First-principles data

crystal & symmetry & functional & electrons per atom (filled shells, O 2p) & band centre from the valence band top (filled shells, O 2p) [eV] \\
\hline
Be4SrLi2O6 & P4/ncc, #130 & DFT (r2SCAN) & 5.1 & -2.13 \\